Computed values

r2SCAN meta-GGA run on Y6Co2Ge (space group Immm) finished: germanium 4p occupation number per atom = 3.2, occupied Ge 4p band center relative to the Fermi level = -2.32 eV
r2SCAN meta-GGA run on tetragonal La2Pt3Ga4Sn (space group P-4m2) finished: lanthanum 5d occupation number per atom = 2.1, occupied La 5d band center relative to the Fermi level = -2.54 eV, lanthanum 4f occupation number per atom = 0.2, occupied La 4f band center relative to the Fermi level = -1.87 eV, platinum 5d occupation number per atom = 9.0, occupied Pt 5d band center relative to the Fermi level = -3.43 eV
r2SCAN meta-GGA run on BaPdZn2Ga (space group P4/mmm) finished: gallium 4s occupation number per atom = 1.5, occupied Ga 4s band center relative to the Fermi level = -6.29 eV, gallium 4p occupation number per atom = 2.7, occupied Ga 4p band center relative to the Fermi level = -2.34 eV
r2SCAN meta-GGA run on monoclinic Mn2TiSe4 (space group Cm) finished: manganese 3d occupation number per atom = 5.3, occupied Mn 3d band center relative to the Fermi level = -3.13 eV, titanium 3d occupation number per atom = 2.6, occupied Ti 3d band center relative to the Fermi level = -2.94 eV, selenium 4p occupation number per atom = 4.8, occupied Se 4p band center relative to the Fermi level = -3.23 eV
r2SCAN meta-GGA run on Ni5RuAl6 (space group Cmmm) finished: nickel 3d occupation number per atom = 9.0, occupied Ni 3d band center relative to the Fermi level = -2.45 eV, ruthenium 4d occupation number per atom = 7.7, occupied Ru 4d band center relative to the Fermi level = -2.95 eV, aluminum 3p occupation number per atom = 2.3, occupied Al 3p band center relative to the Fermi level = -4.57 eV
r2SCAN meta-GGA run on monoclinic PdGa3Sn (space group P21/m) finished: tin 5s occupation number per atom = 1.5, occupied Sn 5s band center relative to the Fermi level = -6.66 eV, tin 5p occupation number per atom = 2.2, occupied Sn 5p band center relative to the Fermi level = -3.46 eV
r2SCAN meta-GGA run on ScRhCuSi2 (space group I-4m2) finished: scandium 3d occupation number per atom = 1.9, occupied Sc 3d band center relative to the Fermi level = -2.08 eV, rhodium 4d occupation number per atom = 8.5, occupied Rh 4d band center relative to the Fermi level = -3.25 eV, copper 3d occupation number per atom = 9.7, occupied Cu 3d band center relative to the Fermi level = -3.86 eV
r2SCAN meta-GGA run on monoclinic Fr3Rb2IO6 (space group C2/m) finished: rubidium 4p occupation number per atom = 6.0, occupied Rb 4p band center relative to the valence band maximum = -10.06 eV, iodine 5p occupation number per atom = 1.5, occupied I 5p band center relative to the valence band maximum = -5.26 eV, oxygen 2p occupation number per atom = 5.2, occupied O 2p band center relative to the valence band maximum = -1.58 eV
r2SCAN meta-GGA run on cubic Sr4YTi3O12 (space group Im-3m) finished: yttrium 4d occupation number per atom = 1.4, occupied Y 4d band center relative to the Fermi level = -2.75 eV, titanium 3d occupation number per atom = 2.0, occupied Ti 3d band center relative to the Fermi level = -3.09 eV, oxygen 2p occupation number per atom = 5.0, occupied O 2p band center relative to the Fermi level = -1.99 eV
r2SCAN meta-GGA run on tetragonal Zr2Fe2RhIrAl2 (space group P-4m2) finished: iridium 5d occupation number per atom = 8.0, occupied Ir 5d band center relative to the valence band maximum = -3.54 eV, aluminum 3p occupation number per atom = 2.3, occupied Al 3p band center relative to the valence band maximum = -3.40 eV
r2SCAN+U+rVV10 run on trigonal RbAgMnBr6 (space group P312) finished: bromine 4p occupation number per atom = 5.5, occupied Br 4p band center relative to the valence band maximum = -1.86 eV
r2SCAN meta-GGA run on rhombohedral La16Mg3Ni4Al (space group R3m) finished: lanthanum 5d occupation number per atom = 2.4, occupied La 5d band center relative to the Fermi level = -1.29 eV, lanthanum 4f occupation number per atom = 0.1, occupied La 4f band center relative to the Fermi level = -1.10 eV, nickel 3d occupation number per atom = 8.8, occupied Ni 3d band center relative to the Fermi level = -2.11 eV
r2SCAN meta-GGA run on orthorhombic CoSnSb (space group Pmn21) finished: antimony 5s occupation number per atom = 1.7, occupied Sb 5s band center relative to the Fermi level = -9.28 eV, antimony 5p occupation number per atom = 3.3, occupied Sb 5p band center relative to the Fermi level = -3.23 eV
r2SCAN+rVV10 run on C4H8Cl2O2Sn (space group P21/c) finished: carbon 2p occupation number per atom = 3.0, occupied C 2p band center relative to the valence band maximum = -3.80 eV, oxygen 2p occupation number per atom = 4.7, occupied O 2p band center relative to the valence band maximum = -2.99 eV, chlorine 3p occupation number per atom = 5.3, occupied Cl 3p band center relative to the valence band maximum = -1.36 eV
r2SCAN meta-GGA run on cubic K3Zn4F12 (space group Im-3m) finished: potassium 3p occupation number per atom = 6.0, occupied K 3p band center relative to the Fermi level = -10.09 eV, zinc 3d occupation number per atom = 9.9, occupied Zn 3d band center relative to the Fermi level = -3.70 eV, fluorine 2p occupation number per atom = 5.8, occupied F 2p band center relative to the Fermi level = -2.37 eV
r2SCAN meta-GGA run on Sc4SeS2 (space group R-3m) finished: scandium 3d occupation number per atom = 1.9, occupied Sc 3d band center relative to the Fermi level = -2.66 eV, selenium 4p occupation number per atom = 4.8, occupied Se 4p band center relative to the Fermi level = -5.01 eV, sulfur 3p occupation number per atom = 4.7, occupied S 3p band center relative to the Fermi level = -5.63 eV